Calculations on a RbFe₂As₂(101) slab [I4/mmm] (film thickness 10.7 Å) with GGA-PBEsol (remark: doubtful) yield a density of electronic states g(E) within roughly 0.2 eV on either side of the Fermi level of 0.775 states/eV per atom, a spin polarisation in the vicinity of the Fermi level of -21.49 % and a max. atomic spin moment ms of 2.195 μ_B.
Calculations on the (100) surface of Ga2S3 [Imm2] (9.1 Å film) with HSE yield a computed bandgap of 3.07 eV. Experiment gives bulk Ga2S3 (Cc) a band gap of 2.8 eV.
Calculations on a CuPt-ordered In₀.₅Al₀.₅P(11-20) slab [R3m] (film thickness 6.0 Å) with GGA-PBEsol yield an electron affinity of 4.92 eV.
With SevenNet-0 (machine-learned potential), we obtain for a NbP(110) slab [I4₁md] (film thickness 4.7 Å) an E_surf of 1.61 J m⁻².
Calculations on MoSiC₂ [P6₃mc] with PET-OMAD-S (machine-learned potential) (remark: without LO-TO splitting) yield a highest optical phonon frequency at Γ of 782 cm^-1.
Calculations on Fe_Rh in RhCuAl₂ [P4/mmm] (12.5% Fe-doped) with GGA-PBE yield a density of electronic states g(E) within roughly 0.4 eV on either side of the Fermi level of 0.357 states/eV per atom.
With PBE+D3(BJ), we obtain for a free-standing 2D crystal of MoSSe [P6₃mc] (2-layer) a cleavage energy Ecl of 0.61 J m⁻².
With rev-vdW-DF2, we obtain for a free-standing 2D crystal of MnP₂SnS₆ [C2] (2-layer) (remark: doubtful) an electron band mass of 2.54 m0.